First-principles data

When Si on Hf's site near the interface of monoclinic HfO2(001) on amorphous SiO2 (5.8 Å into the monoclinic HfO2 from interface 1, at a site bonded to 7 O) is calculated with HSE06 (remark: one site in one model; shallow levels aren't counted; includes a wider rearrangement of the stack), the stable charge with the Fermi level at the VBM of monoclinic HfO2 is 2 e and the stable charge with the Fermi level at the CBM of monoclinic HfO2 is -2 e.